First-principles data

We ran DFT-PBEsol on Y2Pt4InGa (space group P-3m1, trigonal) and found that its atomic volume is 19 A^3/atom.
When MgZn5STe3Se2 (space group Pm, monoclinic) is calculated with DFT-HSE06, the atomic volume is 26 A^3/atom.
We ran DFT-PBEsol on CsKOs2F12 (space group R-3m, rhombohedral) and found that its atomic volume is 17 A^3/atom.
We ran DFT-PBEsol on LaPtPdIn (space group P63mc, hexagonal) and found that its atomic volume is 21 A^3/atom.
We ran MACE-MPA-0 (machine-learned potential) on Co3Ga2Ge2 (space group Immm, orthorhombic) and found that its atomic volume is 13 A^3/atom.
When Ta5Mo3 (space group C2/m, monoclinic) is calculated with PET-MAD-S 1.6 (machine-learned potential), the atomic volume is 17 A^3/atom.
We ran DFT-HSE06 on InGa2B2P5 (space group R3m, rhombohedral) and found that its atomic volume is 18 A^3/atom.
When BaCaZn (space group C2/m, monoclinic) is calculated with DFT-r2SCAN, the atomic volume is 39 A^3/atom.
When Ca2Pd3RhGe2P2 (space group C2, monoclinic) is calculated with MACE-MPA-0 (machine-learned potential), the atomic volume is 18 A^3/atom.
We ran DFT-r2SCAN on SrMgZn (space group P-6m2, hexagonal) and found that its atomic volume is 29 A^3/atom.
We ran DFT-r2SCAN on ScNbFeSiGe (space group Cm) and found that its atomic volume is 16 A^3/atom.
When Li3MgRh4Zn4 (space group Cm, monoclinic) is calculated with DFT-r2SCAN, the atomic volume is 13 A^3/atom.